First-principles data

LDA run on L10 NiCu(110) in P4/mmm, 14.2 Å film (remark: doubtful: it includes the strain energy of another functional's geometry) finished: surface energy = 2.43 J m⁻²